First-principles data

Ni at the fcc Cu Σ5 (310)[001] symmetric tilt GB, lowest-energy site, one solute atom per 0.81 nm² | r²SCAN | d_min(Ni-Cu) at the Ni solute: 2.43 angstrom | Ni solute charge from Bader analysis: -0.08 e | Voronoi volume of the Ni solute: 11.2 Å3